First-principles data

Compound, Space group, Functional, Mean bond length at the Ca site for 4-fold coordination [angstrom], Mean bond length at the Sr site for 4-fold coordination [angstrom]
As8Ca5Ga4Sr, C2, HSE06, 3.017, 3.042